Simulation summary

As2SSe2 (Cm) by PBE+D3(BJ) (remark: without LO-TO splitting) => top optical phonon 321 cm-1
indium(I) iodide (InI), freestanding sheet by HSE06 => electron affinity 2.49 eV
trigonal CdZn3O4 (P3m1), (11-20) face, thickness t = 6.6 Å by MACE-MPA-0 (machine-learned potential) => surface energy 0.72 J/m2
trigonal AlBN2 (P3m1), (11-20) face, thickness t = 5.7 Å by HSE06 => ionization energy 5.78 eV
rhombohedral TiTa3C3 (R3m), P_C (site 1 of 3), P doping level: 16.7% by GGA-PBE => density of states within about 0.4 eV of the Fermi level 0.386 states/eV per atom
B20 MnSi (P213), (001) surface, 4.5 Å film by LDA => net moment 1.17 μB/atom
BiInBr6, neutral Bi-on-In antisite in a sheet, under +2.4% of biaxial strain in its plane, 32-atom cell by PBE+D3 => ionization energy 7.19 eV
Bi2ScSbSe2Te4, neutral Sb_Bi (6-fold site) in a sheet, 20 atoms per supercell, pure elements as reference by GGA-PBE => defect formation energy 0.28 eV
B3 zinc(II) oxide, (110) face, thickness t = 8.0 Å by PBE0@PBE => calculated smallest direct gap 3.632 eV; vs observed: bulk ZnO (zinc blende, F-43m): band gap = 3.27 eV
monoclinic HfO2 (P21/c), (001) surface, 10.5 Å film by HSE06@PBE => electron affinity 2.38 eV; vs observed: HfO2 (phase not stated): electron affinity = 2.7 eV
Hg3S2Se (Cm), (010) surface, 6.3 Å film by Stillinger-Weber (force field) => surface energy 0.60 J/m2
monoclinic Fe3Ni2 (C2/m), (100) face, thickness t = 11.3 Å by GGA-PBEsol (remark: doubtful: the cells may differ in a second way, such as a distortion that only some of them made, so their differences needn't come from the stated change) => density of states within about 0.2 eV of the Fermi level 1.010 states/eV per atom, spin polarisation near the Fermi level -40.88 %, largest spin moment on one atom 2.587 μB